DFT results

## SrCF (#12), (010) face, 4.1 Å slab
HSEsol results
remark: doubtful: it includes the strain energy of another functional's geometry
surface energy per unit area: 0.59 J/m²

## B2CS (I-42d)
DFT-PBEsol results
Debye temperature from elastic constants: 1323 K

## PdCaBN (#129), (100) face, 13.1 Å slab
DFT-r2SCAN results
EA: 3.18 eV

## NiScSi3 (#65), (100) face, 5.7 Å slab
DFT-HSE06 results
calculated E_gap: 0.00 eV

## V2Ti (#194), (10-10) face, 13.0 Å slab
r2SCAN+D3(BJ) results
surface energy per unit area: 2.63 J/m²

## Si4CGe3 (I-42m), (100) surface, 5.2 Å film
DFT-PBEsol results
remark: doubtful
E_vac − E_F: 4.66 eV

## Pt3TiS3Se5 (#8), tellurium-for-selenium substitution (site 5 of 5), 1/10 substitution
HSE06+D3(BJ) results
energy of substitution: 0.25 eV

## Ta4TiC5 (R-3m)
DFT-r2SCAN results
electronic density of states near the Fermi level (within about 0.4 eV): 0.295 states/eV per atom

## PtIrLa3 (#12)
DFT-PBEsol results
Debye temperature from elastic constants: 155.7 K

## Tl3TeO3F3 (#146), zinc-for-thallium substitution (next to 3 F and 3 O), 1/9 substitution
DFT-HSE06 results
energy of substitution: 0.29 eV

## PdAu2In (I-4m2), (100) surface, 4.1 Å film
DFT-r2SCAN results
avg. NN distance r_NN: 2.811 Å
height difference between the highest and lowest nuclei in the film: 2.254 Å
separation of the closest pair of atoms: 2.788 Å

## Cd3ZnSe2Te2 (Pm), neutral Cd vacancy (site 3 of 3), 32-atom cell
SOGGA results
remark: doubtful: the moment doesn't fit the electron count, so bands are partly filled on this k-mesh
calculated maximum bandgap in the neighbourhood of the Fermi energy: 0.435 eV
calculated E_gap (HOMO-LUMO): 0.000 eV